Computed values

| Compound | Theory | Remark | Result |
|---|---|---|---|
| F-43m ZnTe(110) on I-42d CuAlTe2(110) | r²SCAN+rVV10 | - | work of separation (WoS) 0.94 J/m^2; shortest cross-interface distance d<sub>min</sub> 2.54 Å; potential step due to the interface dipole -0.14 eV |
| NiAl(110) deposited on Na<sub>2</sub>O(110) | r²SCAN+rVV10 | this method failed its lab check | work of separation (WoS) 1.37 J/m^2; adhesion energy W<sub>ad</sub> (capped at twice the metal's surface energy) 1.37 J/m^2; Young's contact angle 108 deg |
| Ti/a-SiO<sub>2</sub> | r2SCAN | a learned potential made the glass | gate electrode EWF 3.737 eV; work function of the separated electrode 3.540 eV; unrelaxed interfacial separation energy per unit area 3.264 J/m^2 |
| LaGaO<sub>3</sub>–SrHf<sub>0.5</sub>Ti<sub>0.5</sub>O<sub>3</sub> heterointerface on LaGaO<sub>3</sub>(001) | a dielectric-dependent hybrid + SOC | this method failed a lab check: barrier for electrons | band offset CBM(SrHf<sub>0.5</sub>Ti<sub>0.5</sub>O<sub>3</sub>) − CBM(LaGaO<sub>3</sub>) -1.121 eV |